Computed values

Within rev-vdW-DF2, a neutral P-on-As antisite in Y4AsP2 [P21/m] (28-atom cell) is found to have an electronic DOS in a window of about ±0.4 eV centered on the Fermi energy of 0.605 states/eV per atom.
Within OFR2, Ti substituting for Hf in HfRuGa5 [P4/mmm] (1 in 4) is found to have an electronic DOS in a window of about ±0.4 eV centered on the Fermi energy of 0.379 states/eV per atom.
Ga2 La1 Mg1 Ni2 [P-3m1] was studied in DFT (PBEsol), where its electronic DOS in a window of about ±0.4 eV centered on the Fermi energy equals 0.646 states/eV per atom.
A neutral B interstitial defect in C2 Ta1 Zr1 [R-3m] (supercell size: 32 atoms) was studied in OFR2, where its electronic DOS in a window of about ±0.4 eV centered on the Fermi energy equals 0.278 states/eV per atom.
Within HSEsol, a neutral Zn vacancy (4-fold site) in Ba2PdZn3Ga4 [P-4m2] (30-atom cell) is found to have an electronic DOS in a window of about ±0.4 eV centered on the Fermi energy of 0.421 states/eV per atom.
Within r2SCAN meta-GGA, a neutral B interstitial defect in Ag6 Sn1 Zn6 [C2/m] (supercell size: 26 atoms) is found to have an electronic DOS in a window of about ±0.4 eV centered on the Fermi energy of 0.240 states/eV per atom.
A substitutional Pb impurity at the Sb site in Pd1 Sb1 Sr1 [P63/mmc] (substitution level 1/8) was studied in BEEF-vdW, where its electronic DOS in a window of about ±0.4 eV centered on the Fermi energy equals 0.714 states/eV per atom.
A neutral Ir-site vacancy in Cu7 Ir1 [P4/mmm] (supercell size: 32 atoms) was studied in DFT (PBEsol), where its electronic DOS in a window of about ±0.4 eV centered on the Fermi energy equals 0.524 states/eV per atom.
Within r2SCAN meta-GGA, C5 Nb1 Ta2 V2 [R-3m] is found to have an electronic DOS in a window of about ±0.4 eV centered on the Fermi energy of 0.408 states/eV per atom.
Within r2SCAN meta-GGA, a substitutional Ta impurity at the Ti site in Co1 Pd1 Ti2 [P4/mmm] (substitution level 1/16) (remark: doubtful) is found to have an electronic DOS in a window of about ±0.4 eV centered on the Fermi energy of 0.875 states/eV per atom, a spin polarization near EF of 19.01 %, a total spin moment ms of the cell of 4.938 μB and a largest atomic spin magnetic moment of 1.318 μB.
Within r2SCAN+rVV10, a substitutional Ni impurity at the Ir site in Ir2 Ta1 Ti5 [P-4m2] (substitution level 1/8) is found to have an electronic DOS in a window of about ±0.4 eV centered on the Fermi energy of 1.090 states/eV per atom.
Within v2-sregTM, a substitutional Pt impurity at the Rh site (site 2 of 3) in Ag1 As3 La2 Rh4 [C222] (substitution level 1/12) is found to have an electronic DOS in a window of about ±0.4 eV centered on the Fermi energy of 0.591 states/eV per atom.
Al4 In3 N8 Ti1 [P3m1] was studied in DFT (PBEsol), where its electronic DOS in a window of about ±0.4 eV centered on the Fermi energy equals 0.154 states/eV per atom and its energy of mixing ΔE_mix (reference states: TiAlN2 and InAlN2, both in space group P3m1) equals 13.81 meV/atom.
A neutral In vacancy in ZrCu9In2 [R-3m] (36-atom cell) was studied in BEEF-vdW, where its electronic DOS in a window of about ±0.4 eV centered on the Fermi energy equals 0.457 states/eV per atom.
Within vdW-DF2, a neutral N interstitial in Sc4CN [P2/m] (24-atom cell) is found to have an electronic DOS in a window of about ±0.4 eV centered on the Fermi energy of 0.775 states/eV per atom.
Within r2SCAN meta-GGA, Co1 Ga1 Mn2 [F-43m] is found to have an electronic DOS in a window of about ±0.4 eV centered on the Fermi energy of 0.412 states/eV per atom, a spin polarization near EF of 6.54 % and a largest atomic spin magnetic moment of 3.675 μB.